Computed values

compound	symmetry	case	method	result
MgCu2-type HfMo2	-	(311)-oriented surface	RPBE	E_ads(H) from RPBE -0.916 eV
HfTiSb	Pnma	-	r²SCAN	volume 20.2 Å³ per atom